{"compound": "negative NV centre in a diamond crystal under (−0.3, −0.3, +1) percent strain", "method": "ΔSCF r²SCAN with Berry-phase dipoles", "Stark-shift dipole moment in the z direction [D]": 2.16}
{"compound": "OV⁰ with C at a back site in 3C-SiC strained by (+1.4%, +1.4%, −0.6%)", "method": "ΔSCF r²SCAN with Berry-phase dipoles", "Stark-shift dipole moment in the z direction [D]": -0.295}
{"compound": "charge-neutral SV defect in zinc-blende SiC", "method": "VASP (PBE, k-mesh)", "Stark-shift dipole moment in the z direction [D]": -0.382}